| Compound | Space group | System | Theory | Result |
|---|---|---|---|---|
| tetragonal TlInTe2 (thallium indium telluride) | I-4m2 | at the lattice parameters of CsInTe2 | r²SCAN | mean distance to the nearest neighbour 3.128 Å; mean distance from the Tl site to its 8 nearest neighbours 3.895 Å |
| HfIrCu2 | P4/mmm | on the lattice of HfIrRh2 | r²SCAN | mean distance to the nearest neighbour 2.775 Å; mean distance from the Cu site to its 12 nearest neighbours 2.775 Å |
| cubic Ca2GeO6Si | Fm-3m | at the lattice parameters of Sr2SiGeO6 | r²SCAN | mean distance to the nearest neighbour 1.991 Å; mean distance from the Ca site to its 12 nearest neighbours 2.637 Å |
| YTe | P4/nmm | on the lattice of ScTe | r²SCAN | mean distance to the nearest neighbour 2.947 Å; mean distance from the Y site to its 10 nearest neighbours 3.271 Å |
| Cs2CuF6K double perovskite | - | (111)-plane biaxial strain: -2.4%, cell clamped out of plane | HSE06 | mean distance to the nearest neighbour 2.205 Å; shortest distance from Cs to its first shell of neighbours 3.133 Å; longest distance from Cs to its first shell of neighbours 3.206 Å |
| InAlTe3 | P21/m | on the lattice of BiAlTe3 | r²SCAN | mean distance to the nearest neighbour 2.714 Å; mean distance from the In site to its 6 nearest neighbours 3.098 Å |
| cubic MgNiPtZn | F-43m | at the lattice parameters of MgIrPtZn | r²SCAN | mean distance to the nearest neighbour 2.647 Å; mean distance from the Ni site to its 8 nearest neighbours 2.647 Å |
| monoclinic Se6Sn2Ti | C2/m | (001)-plane biaxial strain: -3%, cell clamped out of plane | r2SCAN+rVV10 | mean distance to the nearest neighbour 2.611 Å; shortest distance from Sn to its first shell of neighbours 2.652 Å; longest distance from Sn to its first shell of neighbours 2.743 Å |
| hexagonal SnS (stannous sulfide) | P6_3mc | at the lattice parameters of SnSe | r2SCAN+rVV10 | mean distance to the nearest neighbour 2.646 Å; mean distance from the S site to its 3 nearest neighbours 2.646 Å |
| trigonal AlC2Ti2V | P3m1 | at the lattice parameters of Ti2NbAlC2 | r²SCAN | mean distance to the nearest neighbour 2.236 Å; mean distance from the V site to its first shell of neighbours 2.122 Å |
| BeCd3SeTe3 | Cm | on the lattice of BeZn3SeTe3 | r²SCAN | mean distance to the nearest neighbour 2.450 Å; mean distance from the Cd site to its 4 nearest neighbours 2.653 Å |
| monoclinic Br2CdClRb | P2_1/m | (001)-plane biaxial strain: +1.5%, cell clamped out of plane | r²SCAN | mean distance to the nearest neighbour 2.764 Å; shortest distance from Br to its first shell of neighbours 2.772 Å; longest distance from Br to its first shell of neighbours 2.957 Å |
| Cr3Si-type PtTi3 | - | [001], [110] shear strain component = +4.5% | r²SCAN | mean distance to the nearest neighbour 2.573 Å; shortest distance from Ti to its first shell of neighbours 2.511 Å; longest distance from Ti to its first shell of neighbours 3.127 Å |
| orthorhombic PtGe2 (platinum digermanide) | Pnnm | at the lattice parameters of PtSi2 | r²SCAN | mean distance to the nearest neighbour 2.407 Å; mean distance from the Ge site to its 6 nearest neighbours 2.573 Å |
| monoclinic AsAuO4 | C2/c | at the lattice parameters of AuPO4 | r²SCAN | mean distance to the nearest neighbour 1.752 Å; mean distance from the As site to its 4 nearest neighbours 1.707 Å |
| trigonal Al2NP | P3m1 | (0001)-plane biaxial strain: +1%, cell clamped out of plane | r²SCAN | mean distance to the nearest neighbour 2.047 Å; shortest distance from Al to its first shell of neighbours 1.867 Å; longest distance from Al to its first shell of neighbours 2.373 Å |
| trigonal Ba3Cu2Mg2P4 | P-3m1 | at the lattice parameters of Ba3Mg2Cu2As4 | HSE06 | mean distance to the nearest neighbour 2.816 Å; mean distance from the P site to its first shell of neighbours 2.620 Å |
| orthorhombic AsGa4Sb3 | Amm2 | at the lattice parameters of In4AsSb3 | r²SCAN | mean distance to the nearest neighbour 2.735 Å; mean distance from the Ga site to its 4 nearest neighbours 2.793 Å |
| orthorhombic BaGeSiZn2 | Imm2 | at the lattice parameters of BaZn2AlGe | r²SCAN | mean distance to the nearest neighbour 2.727 Å; mean distance from the Si site to its 4 nearest neighbours 2.595 Å |
| tetragonal Ga5Rh4Ru | P4/mmm | at the lattice parameters of RuRh4Al5 | r²SCAN | mean distance to the nearest neighbour 2.559 Å; mean distance from the Ga site to its first shell of neighbours 2.668 Å |
| Cu2HgSnSe2Te2 | Fmm2 | +1% uniaxial strain along [010], other dimensions held | r²SCAN | mean distance to the nearest neighbour 2.541 Å; shortest distance from Cu to its first shell of neighbours 2.455 Å; longest distance from Cu to its first shell of neighbours 2.571 Å |
| orthorhombic RuSi (ruthenium monosilicide) | Cmcm | at the lattice parameters of PtSi | r²SCAN | mean distance to the nearest neighbour 2.349 Å; mean distance from the Ru site to its 5 nearest neighbours 2.483 Å |
| GaAl4P5 | I-4m2 | on the lattice of GaAl4As5 | r²SCAN | mean distance to the nearest neighbour 2.456 Å; mean distance from the P site to its 4 nearest neighbours 2.457 Å |
| monoclinic CdHgS4SnZn | Pm | - | PBEsol | mean distance to the nearest neighbour 2.416 Å; lattice constant b 3.959 Å; mean distance from the Sn site to its 4 nearest neighbours 2.835 Å |
| orthorhombic Pb3Pt5 | Cmmm | at the lattice parameters of Rh5Pb3 | r²SCAN | mean distance to the nearest neighbour 2.780 Å; mean distance from the Pt site to its first shell of neighbours 2.922 Å |
| cubic Pd7Zn | Fm-3m | at the lattice parameters of Au7Zn | r²SCAN | mean distance to the nearest neighbour 2.894 Å; mean distance from the Pd site to its 12 nearest neighbours 2.894 Å |
| hexagonal MgCN2 (magnesium carbodiimide) | P6_3/mmc | [1-100], [0001] shear strain component = +2.25% | r²SCAN | mean distance to the nearest neighbour 1.466 Å; shortest distance from C to its first shell of neighbours 1.223 Å; longest distance from C to its first shell of neighbours 1.223 Å |
| NiTi | P21/m | +3.6% shear strain between [100] and [010] | r²SCAN | mean distance to the nearest neighbour 2.478 Å; shortest distance from Ti to its first shell of neighbours 2.478 Å; longest distance from Ti to its first shell of neighbours 2.579 Å |
| zinc-blende ZnSe | F-43m | +1.8% shear strain between [110] and [001] | r²SCAN | mean distance to the nearest neighbour 2.446 Å; shortest distance from Zn to its first shell of neighbours 2.446 Å; longest distance from Zn to its first shell of neighbours 2.460 Å |
| trigonal Cd5S4Te | P3m1 | at the lattice parameters of Hg5S4Te | r²SCAN | mean distance to the nearest neighbour 2.592 Å; mean distance from the Cd site to its 4 nearest neighbours 2.628 Å |
| zinc-blende InP | F-43m | +3.6% shear strain between [001] and [110] | HSE06 | mean distance to the nearest neighbour 2.541 Å; shortest distance from In to its first shell of neighbours 2.541 Å; longest distance from In to its first shell of neighbours 2.571 Å |
| cubic H6RbRuY | F-43m | at the lattice parameters of KYRuH6 | r²SCAN | mean distance to the nearest neighbour 1.903 Å; mean distance from the Rb site to its 12 nearest neighbours 2.578 Å |